VSiC2 in P3m1, point defect Ga_{Si} (site 2 of 3), 1-in-12 replacement | r2SCAN+D3(BJ)+SOC | density of states within about 0.4 eV of the Fermi energy: 0.362 states/eV per atom
TiAl5(010) slab in C2/m, 4.3 Å thick | HSE | density of states within about 0.2 eV of the Fermi energy: 0.320 states/eV per atom
Sc5SbTe4 in I4/m | r2SCAN+SOC | density of states within about 0.4 eV of the Fermi energy: 0.700 states/eV per atom
Zr6C5 in C2/m | r²SCAN | lattice constant a: 5.786 Å | cell length b: 10.00 Å | unit-cell parameter c: 5.785 Å
ordered GaAs0.5Sb0.5 in P3m1, point defect Al_{Ga} (next to 4 Sb), 1-in-16 replacement | AM05 | calculated gap between the highest occupied and lowest unoccupied levels: 0.000 eV
PdSeI2 in P-1, (010) surface, 12.8 Å film | SCAN+rVV10 (remark: doubtful: it includes the strain energy of another functional's geometry) | E_surf: 0.53 J m⁻²
Ti4Si3Ge in P2/m, As substituting for Si (site 1 of 3), 16.7% As | v2-sregTM | density of states within about 0.4 eV of the Fermi energy: 0.601 states/eV per atom
CrRuIrGa(110) slab in F-43m, 8.4 Å thick | PBEsol+DMFT (remark: not the ground state) | long-time d-shell moment in the paramagnet (maximum over sites): 2.983 Bohr magnetons | largest instantaneous d-shell moment m_inst: 3.336 Bohr magnetons
YNiAl4Ge2(11-20) slab in R-3m, 8.1 Å thick | r²SCAN | E_surf: 1.40 J m⁻²
MnCrF5 in C2/c, point defect Al_{Mn}, 1-in-4 replacement | GGA-PBEsol | net spin magnetic moment per cell: 28 Bohr magnetons | maximum local spin moment: 4.189 Bohr magnetons
disodium cyanamide (Na2CN2) in C2/m, (100) facet, 7.1 Å thick | HSE | average nearest-neighbor distance ⟨d_NN⟩: 1.702 Å | extent of the slab's atomic coordinates along the surface normal: 6.357 Å | shortest interatomic distance: 1.227 Å
In4Al3As2Sb5 in Cm, point defect Pb_{In} (site 3 of 4), 1-in-12 replacement | HSE (remark: doubtful) | net spin magnetic moment per cell: 0.500 Bohr magnetons | maximum local spin moment: 0.057 Bohr magnetons